Calculated properties

A neutral Rh-on-Co antisite in ScRhCoSi2 (space group I-4m2) (25-atom cell, from the pure elements) was studied in r2SCAN, where its ΔEf equals -0.9 eV.

Within HSE06, the (10-11) surface of ilmenite-type ZnGeO3 (space group R-3) (12.4 Å film) is found to have an E_vac − E_VBM of 8.2 eV.

hexagonal Mg3Y3AuCu2 (10-10) (space group P-62m, #189) (d_slab = 19.2 Å) was studied in HSE12, where its work function φ equals 3.1 eV.

A Ga atom occupying a Fe lattice site in cubic Fe2Al3Si (space group Fd-3m, #227) (1-in-8 replacement) was studied in r2SCAN, where its substitutional energy equals 1.5 eV.

Within HSE06, monoclinic Zr3Ta2C5 (space group C2/m, #12) (remark: doubtful: it includes the strain energy of another functional's geometry) is found to have a formation enthalpy of -1.0 eV/atom.

hexagonal MgTi4InN2 (11-20) (space group P-6m2, #187) (d_slab = 4.6 Å) was studied in HSE06, where its theoretical band gap equals 0.0 eV.

A Rh atom occupying a Si lattice site in cubic perovskite strontium metasilicate (1-in-8 replacement) was studied in r2SCAN (remark: doubtful: the run may have ended in a false, metastable or unconverged electronic or spin state), where its theoretical widest gap in the density of states around EF equals 2.041 eV and its theoretical HOMO-LUMO gap equals 0.000 eV.

A Sc atom occupying an In lattice site in wolframite-type indium tantalate (1-in-4 replacement) was studied in HSE06, where its substitutional energy equals -5.3 eV.

Within HSE06, a neutral O-site vacancy in hexagonal SrBi2O6 (space group P63/mcm, #193) (36 atoms per supercell, pure elements as reference) (remark: doubtful: it includes the strain energy of another functional's geometry) is found to have a ΔEf of 1.5 eV.

LuScC3N6 (space group R3) was studied in LDA (remark: doubtful: it includes the strain energy of another functional's geometry), where its formation enthalpy equals -0.9 eV/atom.

The (100) surface of Zr2Ti2BiSb (space group I4mm) (6.0 Å film) was studied in HLE17, where its density of states within about 0.2 eV of the Fermi energy equals 1.397 states/eV per atom.

orthorhombic CdHgOSe (100) (space group Pca21, #29) (d_slab = 16.7 Å) was studied in GAM, where its electron affinity (EA) equals 5.0 eV.